NaZnSnAs (P212121), (130) surface by r2SCAN -> surface energy per unit area 0.50 J m-2
Rb2CdSiTe4 (C2), (130) surface by r2SCAN+rVV10 -> surface energy per unit area 0.23 J m-2
LiCu2VS4 (P-42m, #111), (0 0 1) surface by r2SCAN -> surface energy per unit area 0.24 J m-2
Pb3Sb4O9 (R3, #146), (10-11) surface by r2SCAN -> surface energy per unit area 0.23 J m-2
alpha-calcium nitride, (1 1 1) surface by r2SCAN -> surface energy per unit area 0.78 J m-2
PbLa2S4 (I-42d, #122), (1 1 0) surface by r2SCAN -> surface energy per unit area 0.63 J m-2
ScGa2RhO6 (R-3m), (01-12) surface by r2SCAN (remark: perhaps lowered by a distortion) -> surface energy per unit area 1.49 J m-2
Hf2TiPt3Zn3 (Cmcm), (041) surface by r2SCAN -> surface energy per unit area 1.83 J m-2
Y2InBi3 (P-3m1, #164), (0001) surface by r2SCAN -> surface energy per unit area 0.19 J m-2
CsK8Br (I4/mmm, #139), (1 0 1) surface by r2SCAN+rVV10 -> surface energy per unit area 0.16 J m-2
Ni4SiB (P4/nbm, #125), (3 3 2) surface, spin polarization neglected by r2SCAN -> surface energy per unit area 2.23 J m-2
TiW7 (P4/mmm, #123), (1 0 0) surface by r2SCAN -> surface energy per unit area 3.38 J m-2
SnGeSi2 (I-42d, #122), (1 1 0) surface by r2SCAN -> surface energy per unit area 1.21 J m-2
LuCu6Ta7O22 (R-3, #148), (10-11) surface by r2SCAN+U -> surface energy per unit area 1.17 J m-2
half-Heusler HfCoBi (F-43m), (210) surface, no spin by r2SCAN -> surface energy per unit area 1.81 J m-2
Ti3ON (R-3, #148), (01-15) surface by r2SCAN -> surface energy per unit area 2.16 J m-2
TiPdSn (P63mc, #186), (0001) surface by r2SCAN (remark: may be polar) -> surface energy per unit area 1.47 J m-2
Bi3ScS6 (R-3, #148), (11-20) surface by r2SCAN+rVV10 -> surface energy per unit area 0.41 J m-2
NaGa3N3H (Cmc21, #36), (0 1 0) surface by r2SCAN -> surface energy per unit area 0.32 J m-2
Cr3Tc2C4 (R3m, #160), (10-17) surface, spin polarization neglected by r2SCAN -> surface energy per unit area 3.06 J m-2
Pb5Te4I (I4/m, #87), (0 0 1) surface by r2SCAN -> surface energy per unit area 0.18 J m-2
Mg2ZnO3 (Immm), (001) surface by r2SCAN -> surface energy per unit area 1.01 J m-2
Cs8Sb (I4/m, #87), (3 1 0) surface by r2SCAN -> surface energy per unit area 0.05 J m-2
La3Cu3BiSb3 (C2, #5), (0 2 1) surface by r2SCAN (remark: may be polar) -> surface energy per unit area 1.00 J m-2